Computed values

r²SCAN+rVV10 predicts that a C atom (bonded to 2 H and 2 C; C-C 1.52 to 1.54 Å) of intact adsorbed BuPO3H2 on dehydrated amorphous SiO2 surface exposing strained silicon atoms and bearing 1.4 free OH groups per square nanometer (coverage 0.69 × 10¹⁴ cm⁻²) (remark: one small patch, and a learned potential made the glass; the surface is metastable, as it has a lower form; at best metastable, as a reacted form is lower) has a d(C–H) of 1.09 Å and a vertical position with respect to the top non-H surface atom prior to adsorption of 1.7 Å. detailed balance with unit sticking on RPBE//rev-vdW-DF2 predicts that adsorbed HF on Rh(211) (remark: the same calculation in rev-vdW-DF2 missed its lab check on binding energies) has a log10 k_des(200 °C) in s⁻¹ of 13.4, a log10 k_des(300 °C) in s⁻¹ of 13.5 and a log10 k_des(400 °C) in s⁻¹ of 13.5. r²SCAN+rVV10 gives single K adatom on a free-standing pristine 1H-MoSe2 monolayer (at the relaxed adatom position) (remark: the spin state depends on the k-mesh) a Hirshfeld magnetic moment of K of 0.00 μ_B and a net magnetic moment (spin) of 1 μ_B. LAK on r²SCAN geometries predicts that InGaZnO4 (space group R3m) with 6.25% Al substitution on the Ga sublattice (7.7×10²⁰ cm⁻³) (crystalline, Ga and Zn in distinct layers, ordered neutral dopants, lattice constants fixed at pristine r2SCAN values, SOC neglected) (remark: not checked against measurements) has an impurity potential seen by electrons 1.09 eV from EC at a crystal momentum transfer of 0.60 Å⁻¹ (rms matrix element × V_cell) of 35 eV Å³. rev-vdW-DF2 gives dissociation of adsorbed AlH2I into AlH2* and I* on Al-terminated Al3Ta(110) a r(Al···I) of the scissile bond in the transition structure of 3.25 Å, an imaginary frequency of the transition state (magnitude, rigid slab) of 42 cm-1, a net atomic Bader charges summed over the adsorbate in the transition state of -0.95 e and a ZPE difference between transition state and initial state of -0.04 eV. rev-vdW-DF2 gives the reaction cyclo[C(CH2CH3)(O)CHCHCHCH]* → CH3CH2C(O)CHCHCHCH* on Ni(111) a carbon–carbon distance in the transition structure (bond being broken) of 1.99 Å, an imaginary frequency of the transition state (magnitude, rigid slab) of 273 cm-1, a net atomic Bader charges summed over the adsorbate in the transition state of -0.87 e and a ZPE difference between transition state and initial state of -0.07 eV. RPBE//rev-vdW-DF2 gives the reaction CH2C(CH2)CHO* + O* → CH2C(CH2)CO* + OH* on Ru(10-11) an activation energy relative to the separately adsorbed reactants of 1.35 eV. dielectric-dependent r²SCAN hybrid on r²SCAN geometries predicts that Bi substituting for Si at the 90° Shockley partial in elemental silicon [Fd-3m] (Burgers vector 1/6⟨112⟩, line along ⟨110⟩, glide plane (111), core structure: glide set, with the double-period reconstruction, one defect per 15.4 Å of line) (remark: the same calculation in r2SCAN missed its lab check) has a defect–dislocation binding energy for q = +1, positive for attraction of 0.48 eV. rev-vdW-DF2//r²SCAN+rVV10 gives the reaction Ru(EtCp)2 → C14H17Ru* + H* (by C-H scission; Ru(EtCp)2 = bis(ethylcyclopentadienyl)ruthenium) at a full inhibitor layer of bis(dimethylamino)dimethylsilane (bound by SiMe2(NMe2)2 → SiC6H17N2* + ½ H2; 2.0 per nm²) on bare molybdenum(110) (supercell area of 1.54 nm²) (remark: not checked against measurements; the inhibitors move aside, over an unknown barrier) a reaction energy from the separated reactants to the adsorbed products of -0.67 eV. PBEsol ΔSCF on HSE06 geometries gives a Ga atom (bonded to 3 O at 1.79 to 1.85 Å and 1 F at 1.90 Å; bonded to the added F; 2.7 Å into the amorphous InGaZnO4 from the interface) at an O vacancy with added F (charge +1; 1.3 Å into the amorphous InGaZnO4 from the interface) in a stack of a-SiO2/a-InGaZnO4 stack (remark: atoms' shifts narrowly missed their lab check; one small model of the interface; includes a wider rearrangement of the stack) a core-level shift (CLS) of Ga 2p from its mean binding energy inside the pristine (defect-free) amorphous InGaZnO4 of 0.48 eV, a Ga 2p binding energy shift due to initial-state effects, relative to the line averaged over the interior of the amorphous InGaZnO4 before the defect is introduced of 0.34 eV and a Ga 2p CLS, screening part (ref. mean line inside defect-free a-InGaZnO4) of 0.14 eV. r²SCAN+rVV10 gives an isolated slab with 6 metal-atom layers built from bulk P21/c Hf0.5Zr0.5O2 in the (100) orientation (Hf and Zr ordered in alternating planes, 2 × (O → NH) per face per 27 Å² surface cell) (remark: not checked against measurements) a cation-plane spacing d(1–2), numbered from the outermost plane, mean of top and bottom of 2.122 Å, a cation-plane spacing d(2–3), numbered from the outermost plane, mean of top and bottom of 2.782 Å and a cation-plane spacing d(3–4), numbered from the outermost plane, mean of top and bottom of 2.246 Å. r²SCAN+rVV10 gives H/TiN(100) with 11.2 H atoms nm⁻² adsorbed on the originally clean surface (cell area 0.71 nm²) (remark: a rebuilt layer, which a real surface needn't reach) a mean Bader charge of added H bonded to 1 N of 0.38 e and a ⟨d(H–N)⟩ for added H bonded to 1 N of 1.019 Å. LAK on r²SCAN geometries predicts that an O atom (bonded to 2 Ga and 1 Zn; 3.28 Å from the defect) at interstitial H (charge -1; as H on metal; nearest metals Zn at 1.6 Å, Zn at 1.7 Å, Zn at 2.5 Å, Zn at 2.9 Å and Zn at 3.1 Å) in a-InGaZnO4 at a low density of 5.53 g/cm³ (remark: such values missed their lab check; a learned potential made the glass; usually not the lowest form at this charge; includes a lasting rearrangement of the glass) has a ¹⁷O C_Q of 4.70 MHz. r²SCAN+rVV10 predicts that a freestanding (101)-oriented HfO2 thin film 5 cation layers thick, cut from the ferroelectric orthorhombic Pca2_1 phase (polar axis ∥ c, adsorbate-free) (remark: not checked against measurements; it may have no barrier to the lower form; only metastable) has a ⟨M–O⟩ bond length of 2-coordinated O at the negative polar (P⁻) termination of 1.98 Å, a mean atoms-in-molecules (AIM) charge per O atom bonded to 2 cations at the negative (P−) polar face of -1.24 e, a ⟨M–O⟩ bond length of 3-coordinated O at the negative polar (P⁻) termination of 2.12 Å and a mean atoms-in-molecules (AIM) charge per O atom bonded to 3 cations at the negative (P−) polar face of -1.30 e. rev-vdW-DF2 predicts that breakdown of Al(CH3)F already adsorbed on Al/Ni-terminated NiAl(110) into AlF* and CH3* (remark: this method missed its lab check) has an activation energy from the adsorbed reactant of 0.91 eV. GGA-PBEsol gives Ca-substituted perovskite SrTiO3 (4 Ca on Sr sites per 8 formula units) (epitaxial (001) film, in-plane biaxial strain of +1%, single quasirandom supercell in space group Pm, a ≤ b in pseudocubic notation) (remark: the same calculation in r2SCAN+rVV10 missed its lab check; the perovskite cell's tilts and polarity may come from its cation order; for one orientation of the dopants; the cell is polar, so this may be a frozen ferroelectric's response; r2SCAN+rVV10 missed a lab check of how strain shifts anatase's soft mode; omits the quantum motion that keeps real SrTiO3 non-polar) a soft-mode wavenumber along a of 179 cm-1, a frequency of the b-polarised soft phonon of 66 cm-1, a soft phonon frequency for polarization along c of 100 cm-1, a relative contribution of the soft mode to the lattice dielectric constant along a of 0.12, a soft-mode fraction of the ionic dielectric constant along b of 0.53 and a soft-mode share of the c-axis lattice permittivity of 0.31. LAK on r²SCAN geometries predicts that an O atom (bonded to 2 In, 1 Ga and 1 Zn at 1.95 to 2.34 Å) in amorphous In-Ga-Zn oxide (In:Ga:Zn = 4:2:3) (defect-free, quenched sample 6) (remark: such values missed their lab check; a learned potential made the glass) has a ¹⁷O C_Q of 2.04 MHz. r²SCAN with HSE06 band edges predicts that Pd_i in B-ditantalum pentoxide [C2/c] (optimal growth conditions for doping, Pd at 0 eV on a chemical-potential scale where the pure element is 0) (remark: a lower state may be missing; not checked against measurements) has a ΔEf(q = +3) with the Fermi energy at the VBM of -4.89 eV, a ΔEf(q = +2) with the Fermi energy at the VBM of -2.76 eV, a ΔEf(q = +1) with the Fermi energy at the VBM of -0.09 eV, a ΔEf(q = 0) with the Fermi energy at the VBM of 2.75 eV and a formation energy for EF in the middle of the band gap of 1.98 eV. ωB97X-D3(BJ) gives gaseous Se(NEtMe)(OH)⁻ (doublet, anion of: (ethylmethylamido)(hydroxo)selenium) a Hirshfeld charge on Se of -0.17 e, a sum of Hirshfeld atomic charges over the ethylmethylamido ligand of -0.41 e, a sum of Hirshfeld atomic charges over the OH ligand of -0.43 e, a Hirshfeld spin population on the Se atom of 0.54, a Hirshfeld spin population of the ethylmethylamido group of 0.24 and a spin population (Hirshfeld) of the hydroxido ligand of 0.21. detailed balance with unit sticking on RPBE//rev-vdW-DF2 gives HCHO on Si-terminated MnP-type RhSi(011), axes b < a < c (remark: the same calculation in rev-vdW-DF2 missed its lab check on binding energies) a log10 k_des(200 °C) in s⁻¹ of 8.0, a log10 k_des(300 °C) in s⁻¹ of 9.5 and a log10 k_des(400 °C) in s⁻¹ of 10.6. r²SCAN+rVV10//rev-vdW-DF2 gives CHC/t-MoSi2(112), Si-terminated surface (A = 1.24 nm²) (remark: not checked against measurements; the surface itself rearranges; at best metastable in rev-vdW-DF2; a forced packing, past saturation; may be far too high, as forms that rebuild the surface were set aside) a mean reaction energy per adsorbate for forming the adlayer from CH4(g) and H2(g), at 14.5 nm⁻² of 4.55 eV. DD-PBE0 predicts that F_O in amorphous In-Ga-Zn-O (In:Ga:Zn = 1:1:4) (½F2 and ½O2 reservoirs, electron chemical potential at the CBM, O site with Ga/Zn/In bonds of 1.84/1.92/2.17 Å in the defect-free cell) (remark: a learned potential made the glass; not checked against measurements; one site in one model) has a defect formation energy, q = +1 of -0.75 eV and a defect formation energy, q = -1 of -0.26 eV. HSE06 on r²SCAN geometries gives an O atom (neighbours Ga at 1.81 Å (which has 4 O), In at 2.10 Å (6 O), In at 2.11 Å (6 O); 3.83 Å from the defect) at an O vacancy (charge +2; the missing O was bonded to 1 In and 2 Ga; nearest metals Ga at 1.8 Å, Ga at 2.2 Å, In at 2.7 Å, Ga at 3.5 Å and Ga at 3.5 Å) in indium gallium oxide (amorphous, 1 In per 2 Ga) (remark: such values missed their lab check; a learned potential made the glass; includes a lasting rearrangement of the glass) a ¹⁷O C_Q of 6.15 MHz and a quadrupole asymmetry parameter η of 0.54. RPBE on rescaled rev-vdW-DF2 geometries predicts that one antimony atom incorporated on the silicon sublattice of NiSi at 0.3 Å below the Ni/Si-terminated (111) face (b < a < c setting) (remark: the same calculation in rev-vdW-DF2 missed its lab check on pure metals) has a ΔE for host + SbH3(g) → host with Sb in place of one Si + 3/2 H2(g) + Si(s) of -1.34 eV and a segregation energy relative to the equivalent site 4.9 Å below the surface (negative if this site is favored) of -1.78 eV. r²SCAN-D4//ωB97X-D3(BJ) gives gaseous MgO (name: magnesium monoxide) (remark: not checked against measurements) a vertical IP of 7.72 eV, an AIE of 7.70 eV, an adiabatic electron affinity of 1.81 eV and a vertical detachment energy of the anion of 1.84 eV. r2SCAN meta-GGA predicts that F on O's site in amorphous In-Ga oxide (In:Ga = 1:1) (mean over sites, Fermi level at the conduction band minimum, against ½F2 and ½O2) (remark: a learned potential made the glass; not checked against measurements; some sites trap no further electrons; some of its traps are shallow in r2SCAN, and may ionise in a larger cell) has a defect formation energy, q = -1 of 1.01 eV. RPBE predicts that NbRh [P2/m] (remark: the lattice has imaginary phonons at 295 K in one or more functionals) has a lattice parameter along the a axis of 4.9153 Å, a b lattice parameter of 2.8702 Å and a lattice parameter c of 7.098 Å. CCSD(T)//ωB97X-D3(BJ) gives the gas-phase ion-pair formation e⁻ + Li(MeCp) → Li⁺ + MeCp⁻ + e⁻ (remark: not checked against measurements) a thermodynamic threshold energy at 0 K of 7.28 eV. HSE06//r²SCAN+rVV10 gives Si0.5Ge0.5(100)-(2×1), one H on each dimer atom, with 1.6 H nm⁻² subsequently substituted by Br (cell area 1.23 nm²) (remark: one random arrangement of the alloy; r2SCAN+rVV10 missed its lab check on level shifts) a slab VBM vs. vacuum of -5.63 eV and a vacuum-aligned CBM energy of the slab of -3.82 eV. r²SCAN-D4/SMD//B3LYP-D4 predicts that the aqueous oxidation of the Si-Si bond of Si(OH)3-SiH3 (a cluster model of silicon) by H2O2 (1 further explicit water, etchant at 1 mol/L, multistep oxidation) (remark: this method missed its lab check) has a ΔG‡(25 °C, largest rise from reactants or any earlier minimum) of 91.6 kJ/mol and a decadic logarithm of the Eyring–Polanyi rate per bond in s⁻¹ at 25 °C with etchant at 1 mol dm⁻³ of -3.2. r²SCAN+rVV10 gives a free-standing (11-20) film of 10 cation layers cut from wurtzite (P63mc) AlN (with 1 HCl taken up on each face per 27 Å² cell) (remark: not checked against measurements; sensitive to the arrangement of H; the k-mesh can miss a band edge) an E_vac − E_CBM(bulk) averaged over both faces of 2.79 eV. r²SCAN+rVV10 predicts that wurtzite AlN co-doped with Zn (8.33% of cation sites) and Zr (8.33% of cation sites) ((0001) film, in-plane biaxial strain -3%, a single quasi-random Al40Zn4Zr4N48 configuration) has a mean net Bader charge of Al of 2.50 e, a mean net Bader charge of Zn of 1.09 e, a mean net Bader charge of Zr of 2.27 e and a mean net Bader charge of N of -2.36 e.